{"formula": "KHClF", "sg": "Ima2, no. 46", "xc": "r2SCAN", "hole effective mass along the c axis [mₑ]": 1.8, "m*h,b [mₑ]": 4.2}
{"formula": "KOsH2Br8", "sg": "P-1, no. 2", "xc": "r2SCAN+rVV10", "Os spin moment magnitude (with SOC) [Bohr magnetons]": 1.58}
{"formula": "Ag10Ge4O13", "sg": "P-1", "xc": "HSE06", "theoretical direct band gap [eV]": 1.21}
{"formula": "V4Cr2Si3C3", "sg": "C2/c", "xc": "r2SCAN", "mean atomic volume [Å3/atom]": 11.0}
{"formula": "C16H17NO3S2", "sg": "P-1, no. 2", "xc": "HSE06", "theoretical direct band gap [eV]": 3.13, "theoretical band gap including spin-orbit coupling [eV]": 3.13}
{"formula": "KBiCdBr6", "sg": "P-31c, no. 163", "xc": "r2SCAN+SOC", "hole-band spin splitting [meV]": 0.00, "VB spin-splitting coefficient α [eV Å]": 0.00, "conduction-band spin splitting [meV]": 0.00, "conduction band spin splitting parameter αc [eV Å]": 0.00}
{"formula": "C3H7N5O6", "sg": "P-1, no. 2", "xc": "r2SCAN+rVV10", "me* [mₑ]": 4.70}
{"formula": "Mg5Hf3", "sg": "P4/mmm, no. 123", "xc": "r2SCAN", "theoretical band gap including spin-orbit coupling [eV]": 0.00}
{"formula": "Rh5Ir4Pt", "sg": "P4/mmm, no. 123", "case": "193Ir Mössbauer spectrum", "xc": "r2SCAN", "mean isomer shift δ with respect to metallic iridium [mm/s]": 0.48}
{"formula": "Ag6Zn2In", "sg": "C2/c, no. 15", "xc": "r2SCAN", "average QTAIM charge of Ag [e]": -0.17, "average QTAIM charge of Zn [e]": 0.32, "average QTAIM charge of In [e]": 0.40}
{"formula": "Sr2AgAu3Sn4", "sg": "P-4m2, no. 115", "xc": "r2SCAN", "average QTAIM charge of Sr [e]": 1.45, "average QTAIM charge of Ag [e]": -0.39, "average QTAIM charge of Au [e]": -1.09, "average QTAIM charge of Sn [e]": 0.19}
{"formula": "Sc6SbTe2", "sg": "Pnma, no. 62", "xc": "r2SCAN", "mean atomic volume [Å3/atom]": 23.9}
{"formula": "HfZrCTe", "sg": "R3m", "xc": "r2SCAN", "R(450 nm) [%]": 37, "R(550 nm) [%]": 41, "R(633 nm) [%]": 44, "R(650 nm) [%]": 45}
{"formula": "LiAgIrF6", "sg": "C2/c, no. 15", "xc": "r2SCAN", "me* [mₑ]": 7.20}
{"formula": "YMnSi2", "sg": "P21/m, no. 11", "xc": "r2SCAN", "ρλ along the worst axis [×10⁻¹⁶ Ω m²]": 35.2}
{"formula": "Rb2Li2ZrTe4", "sg": "C222, no. 21", "xc": "r2SCAN+rVV10", "n-type DOS effective mass [mₑ]": 1.8, "300 K effective density of conduction-band states NC [per cm³]": 6e+19, "splitting between the lowest and second-lowest conduction bands [eV]": 0.07, "hole effective mass [mₑ]": 0.70, "density of states effective mass of holes [mₑ]": 0.70, "effective density of states in the valence band at room temperature [per cm³]": 1.5e+19}